Calculated properties

MoAlCu4 in C2 by r²SCAN (remark: doubtful: it includes the strain energy of another functional's geometry) -> energy of mixing from MoAl5 and MoCu5 in the R32 structure -36.94 meV/atom